HgMn5Cl12 (C2/m); r2SCAN+U+rVV10; Hg 5d electron count per atom (filled states) 10; mean energy of the filled mercury 5d states measured from the valence band edge -5.71 eV; Mn 3d electron count per atom (filled states) 5.2; mean energy of the filled manganese 3d states measured from the valence band edge -2.78 eV; Cl 3p electron count per atom (filled states) 5.6; mean energy of the filled chlorine 3p states measured from the valence band edge -2.50 eV
Y2VPt9 (P4/mmm); DFT-r2SCAN; Y 4d electron count per atom (filled states) 2.2; occupied Y 4d band center relative to the Fermi level -3.49 eV; V 3d electron count per atom (filled states) 3.7; occupied V 3d band center relative to the Fermi level -2.29 eV; Pt 5d electron count per atom (filled states) 9.0; occupied Pt 5d band center relative to the Fermi level -3.32 eV
Hf3InC2 MAX phase; DFT-r2SCAN; Hf 5d electron count per atom (filled states) 2.9; In 5s electron count per atom (filled states) 1.1; occupied In 5s band center relative to the Fermi level -5.42 eV; In 5p electron count per atom (filled states) 2.3; occupied In 5p band center relative to the Fermi level -2.55 eV; C 2p electron count per atom (filled states) 3.3
Mg5Rh6Te (Cmmm); DFT-r2SCAN; Rh 4d electron count per atom (filled states) 8.8; occupied Rh 4d band center relative to the Fermi level -2.25 eV; Te 5s electron count per atom (filled states) 1.6; occupied Te 5s band center relative to the Fermi level -13.56 eV; Te 5p electron count per atom (filled states) 4.0; occupied Te 5p band center relative to the Fermi level -5.98 eV
Sr2Sb2Te (I4/mmm); r2SCAN+rVV10; Te 5p electron count per atom (filled states) 5.4; occupied Te 5p band center relative to the Fermi level -2.71 eV
Ca2Ag3Ga (Cm); DFT-r2SCAN; Ag 4d electron count per atom (filled states) 9.9; occupied Ag 4d band center relative to the Fermi level -5.01 eV; Ga 4s electron count per atom (filled states) 1.6; occupied Ga 4s band center relative to the Fermi level -6.18 eV; Ga 4p electron count per atom (filled states) 3.1; occupied Ga 4p band center relative to the Fermi level -1.95 eV
Rb2Ga2O(BO3)2 (P21/c); DFT-r2SCAN; B 2p electron count per atom (filled states) 1.1; mean energy of the filled boron 2p states measured from the valence band edge -4.00 eV; O 2p electron count per atom (filled states) 5.0; mean energy of the filled oxygen 2p states measured from the valence band edge -2.25 eV
Sc2MnIn (P4/mmm); DFT-r2SCAN; Sc 3d electron count per atom (filled states) 1.9; occupied Sc 3d band center relative to the Fermi level -1.47 eV; Mn 3d electron count per atom (filled states) 5.5; occupied Mn 3d band center relative to the Fermi level -3.10 eV; In 5s electron count per atom (filled states) 1.2; occupied In 5s band center relative to the Fermi level -5.85 eV
K2Ti(OH)6 (R-3); r2SCAN+rVV10; K 3p electron count per atom (filled states) 6.0; mean energy of the filled potassium 3p states measured from the valence band edge -10.98 eV; Ti 3d electron count per atom (filled states) 1.9; mean energy of the filled titanium 3d states measured from the valence band edge -3.03 eV; O 2p electron count per atom (filled states) 5.1; mean energy of the filled oxygen 2p states measured from the valence band edge -2.27 eV
La4Au2O9 (Pbcn); DFT-r2SCAN; O 2p electron count per atom (filled states) 4.8; mean energy of the filled oxygen 2p states measured from the valence band edge -1.99 eV
Ce2Ru2Sn (Cmmm); DFT-r2SCAN; Ce 5d electron count per atom (filled states) 2.4; occupied Ce 5d band center relative to the Fermi level -2.48 eV; Ce 4f electron count per atom (filled states) 1.1; occupied Ce 4f band center relative to the Fermi level -1.18 eV; Ru 4d electron count per atom (filled states) 7.3; occupied Ru 4d band center relative to the Fermi level -2.27 eV
LaTc2Al2B (P4/mmm); DFT-r2SCAN; Al 3p electron count per atom (filled states) 2.1; occupied Al 3p band center relative to the Fermi level -2.56 eV; B 2p electron count per atom (filled states) 2.3; occupied B 2p band center relative to the Fermi level -3.17 eV
Ca2Rh5InB2 (P4/mbm); DFT-r2SCAN; Rh 4d electron count per atom (filled states) 8.4; occupied Rh 4d band center relative to the Fermi level -2.54 eV; In 5s electron count per atom (filled states) 1.1; occupied In 5s band center relative to the Fermi level -6.27 eV; In 5p electron count per atom (filled states) 2.3; occupied In 5p band center relative to the Fermi level -2.96 eV
Rb3ThCl7 (Cm); r2SCAN+rVV10; Rb 4p electron count per atom (filled states) 6.0; mean energy of the filled rubidium 4p states measured from the valence band edge -8.90 eV; Th 6d electron count per atom (filled states) 2.0; Th 5f electron count per atom (filled states) 0.6; mean energy of the filled thorium 5f states measured from the valence band edge -1.42 eV; Cl 3p electron count per atom (filled states) 5.5
BaAu2Al3 (C2/m); DFT-r2SCAN; Ba 5p electron count per atom (filled states) 6.0; occupied Ba 5p band center relative to the Fermi level -13.72 eV; Au 5d electron count per atom (filled states) 9.6; occupied Au 5d band center relative to the Fermi level -5.57 eV; Al 3p electron count per atom (filled states) 2.4; occupied Al 3p band center relative to the Fermi level -3.70 eV
Cr2SnTeO8 (Cmmm); r2SCAN+U; Te 5s electron count per atom (filled states) 0.7; mean energy of the filled tellurium 5s states measured from the valence band edge -11.05 eV; Te 5p electron count per atom (filled states) 1.2; mean energy of the filled tellurium 5p states measured from the valence band edge -6.93 eV; O 2p electron count per atom (filled states) 5.0; mean energy of the filled oxygen 2p states measured from the valence band edge -3.78 eV
NaBiWMoO8 (I-4); DFT-r2SCAN; Bi 6s electron count per atom (filled states) 1.8; mean energy of the filled bismuth 6s states measured from the valence band edge -7.96 eV; Bi 6p electron count per atom (filled states) 1.1; mean energy of the filled bismuth 6p states measured from the valence band edge -4.35 eV; W 5d electron count per atom (filled states) 3.1; mean energy of the filled tungsten 5d states measured from the valence band edge -4.16 eV
Y6BiO12 (R-3); DFT-r2SCAN; Y 4d electron count per atom (filled states) 1.2; mean energy of the filled yttrium 4d states measured from the valence band edge -2.15 eV; Bi 6s electron count per atom (filled states) 1.0; mean energy of the filled bismuth 6s states measured from the valence band edge -8.37 eV; Bi 6p electron count per atom (filled states) 1.1; mean energy of the filled bismuth 6p states measured from the valence band edge -3.86 eV
KInS2 (R-3m); DFT-r2SCAN; K 3p electron count per atom (filled states) 6.0; mean energy of the filled potassium 3p states measured from the valence band edge -13.02 eV; In 5s electron count per atom (filled states) 0.9; mean energy of the filled indium 5s states measured from the valence band edge -5.19 eV; In 5p electron count per atom (filled states) 1.5; S 3p electron count per atom (filled states) 4.9
Pd8AuGa2 (Immm); DFT-r2SCAN; Ga 4p electron count per atom (filled states) 2.0; occupied Ga 4p band center relative to the Fermi level -3.71 eV
Ta2Pt2GaAl (Pm); DFT-r2SCAN; Ga 4p electron count per atom (filled states) 2.6; mean energy of the filled gallium 4p states measured from the valence band edge -2.61 eV; Al 3p electron count per atom (filled states) 2.5; mean energy of the filled aluminum 3p states measured from the valence band edge -2.59 eV
Rb3Na2PuF9 (P-3m1); r2SCAN+U; F 2p electron count per atom (filled states) 5.6; mean energy of the filled fluorine 2p states measured from the valence band edge -2.32 eV
AgCr4SnSe8 (F-43m); DFT-r2SCAN; Sn 5p electron count per atom (filled states) 1.9; Se 4p electron count per atom (filled states) 4.6; occupied Se 4p band center relative to the Fermi level -3.65 eV
Y2Cu3ZnGe4 (P-4m2); DFT-r2SCAN; Ge 4s electron count per atom (filled states) 1.5; occupied Ge 4s band center relative to the Fermi level -9.12 eV; Ge 4p electron count per atom (filled states) 3.3; occupied Ge 4p band center relative to the Fermi level -3.56 eV
Ti3Mn2Au (P4/mmm); DFT-r2SCAN; Ti 3d electron count per atom (filled states) 2.9; occupied Ti 3d band center relative to the Fermi level -1.72 eV; Mn 3d electron count per atom (filled states) 5.8; occupied Mn 3d band center relative to the Fermi level -2.23 eV; Au 5d electron count per atom (filled states) 9.6; occupied Au 5d band center relative to the Fermi level -5.32 eV
Fe2Pt (C2/m); DFT-r2SCAN; Fe 3d electron count per atom (filled states) 6.7; occupied Fe 3d band center relative to the Fermi level -2.97 eV; Pt 5d electron count per atom (filled states) 9.0; occupied Pt 5d band center relative to the Fermi level -3.90 eV
La4ZnSe3 (I4/mmm); r2SCAN+rVV10; La 5d electron count per atom (filled states) 2.3; occupied La 5d band center relative to the Fermi level -2.32 eV; La 4f electron count per atom (filled states) 0.1; occupied La 4f band center relative to the Fermi level -2.27 eV; Zn 3d electron count per atom (filled states) 9.9; occupied Zn 3d band center relative to the Fermi level -7.01 eV
Sr2HfSnO6 (P21/c); DFT-r2SCAN; O 2p electron count per atom (filled states) 5.1; mean energy of the filled oxygen 2p states measured from the valence band edge -1.58 eV
guanine (C5H5N5O) (P21/c); r2SCAN+rVV10; C 2p electron count per atom (filled states) 2.1; mean energy of the filled carbon 2p states measured from the valence band edge -6.22 eV; H 1s electron count per atom (filled states) 0.5; mean energy of the filled hydrogen 1s states measured from the valence band edge -7.90 eV; O 2p electron count per atom (filled states) 4.7; mean energy of the filled oxygen 2p states measured from the valence band edge -3.85 eV
Ag2S2O7 (C2/m); DFT-r2SCAN; Ag 4d electron count per atom (filled states) 9.9; mean energy of the filled silver 4d states measured from the valence band edge -1.18 eV; S 3p electron count per atom (filled states) 1.1; mean energy of the filled sulfur 3p states measured from the valence band edge -7.02 eV; O 2p electron count per atom (filled states) 4.8; mean energy of the filled oxygen 2p states measured from the valence band edge -4.37 eV
CsRb(NH2)2 (Pm); r2SCAN+rVV10; H 1s electron count per atom (filled states) 0.5; mean energy of the filled hydrogen 1s states measured from the valence band edge -5.65 eV
PdIrVO6 (P-31c); DFT-r2SCAN; Pd 4d electron count per atom (filled states) 8.0; mean energy of the filled palladium 4d states measured from the valence band edge -4.02 eV; Ir 5d electron count per atom (filled states) 6.6; mean energy of the filled iridium 5d states measured from the valence band edge -3.82 eV; V 3d electron count per atom (filled states) 3.0; mean energy of the filled vanadium 3d states measured from the valence band edge -4.48 eV